Simulation summary

| compound | functional | result |
|---|---|---|
| rhombohedral Al₄C₃(0001)/cubic CrN(100) stack | r2SCAN+rVV10 with HSE06 band edges | valence band offset ΔE_v (positive if lower in CrN) -0.33 eV; conduction band offset ΔE_c (positive if lower in CrN) 0.20 eV |
| hexagonal BaNiO₃(11-20)/orthorhombic ScAlN₂(010) [wurtzite (10-10)] stack | r2SCAN+rVV10 with HSE06 band edges | valence band offset ΔE_v (positive if lower in ScAlN₂) -1.00 eV; conduction band offset ΔE_c (positive if lower in ScAlN₂) -2.02 eV |
| hexagonal InN(11-20)/tetragonal Ga₂AsP(100) [zincblende (110)] stack | r2SCAN+rVV10 with HSE06 band edges | valence band offset ΔE_v (positive if lower in Ga₂AsP) -0.87 eV; conduction band offset ΔE_c (positive if lower in Ga₂AsP) -1.95 eV |
| trigonal HfSe₂(0001)/orthorhombic Ta₃N₅(001) stack | r2SCAN+rVV10 with HSE06 band edges | valence band offset ΔE_v (positive if lower in Ta₃N₅) -0.66 eV; conduction band offset ΔE_c (positive if lower in Ta₃N₅) -1.90 eV |